Computed values

formula & space group & case & method & remark & result \\
\hline
SnGeS₃ & P2₁/c & two-dimensional structure, 2 layers & r2SCAN+rVV10 & - & effective mass of electrons 0.68 mₑ \\
RhSn4 & I41/acd & - & HSE03 & - & calculated bandgap 0.00 eV \\
Zr₄Co₇Ge₆ & Im3̄m & Sb_Ge, 1 in 12 & r²SCAN & - & D(E) averaged from about 0.4 eV below to about 0.4 eV above EF 0.571 states/eV per atom \\
Ti₂W₂AlC₃ & P6₃mc & - & PBEsol & - & heat of formation -0.56 eV per atom \\
ZrCo₂Ni₄ & I4/mmm & (101) slab, 3.7 Å film & EAM (force field) & - & surface energy σ 2.22 J m-2 \\
Ba₂Zn₂SiSn & P6̄m2 & - & HISS & - & D(E) averaged from about 0.2 eV below to about 0.2 eV above EF 0.171 states/eV per atom \\
Sc₇Ge₂Te₂ & Imm2 & neutral Te_Ge, 33-atom cell, from the pure elements & LDA & doubtful: it includes the strain energy of another functional's geometry & defect formation enthalpy ΔHf -0.37 eV \\
MgCd₄S₂Te₃ & R3m & (112̄0) slab, 8.8 Å film & PBEsol & - & ionization energy 5.56 eV \\
Sc₂ZrPd & P4/mmm & (110) slab, 7.0 Å film & SevenNet-0 (machine-learned potential) & - & surface energy σ 1.04 J m-2 \\
YScAuAg & F4̄3m & neutral Sc_Au, 32-atom cell & HSE06 & - & D(E) averaged from about 0.4 eV below to about 0.4 eV above EF 0.589 states/eV per atom \\
BaGa2Se4 & Cccm & S substituting for Se (site 1 of 2), 1 in 16 & HSE06 & doubtful: it includes the strain energy of another functional's geometry & ΔE_sub -0.08 eV \\
Hg₂MgBe₂Se₃Te₂ & Cm & - & PBEsol & - & optical absorption threshold at 10 per micron 2.019 eV; reflectance at 589 nm 33.74 %; index of refraction at 589 nm 3.670; imaginary refractive index (589 nm) 0.588; index of refraction at 193 nm 1.718; imaginary refractive index (193 nm) 2.216 \\